First-principles data

Cl4I2K2U (No. 12) | r2SCAN+U | n-type DOS effective mass 16 mₑ | 300 K effective density of conduction-band states N_C 1.6e+21 per cm³ | energy difference from the first conduction band to the next with the same spin 0.35 eV | separation between E_c↑ and E_c↓ 0.98 eV | hole eff. mass 3.2 mₑ | hole density-of-states effective mass 1.8 mₑ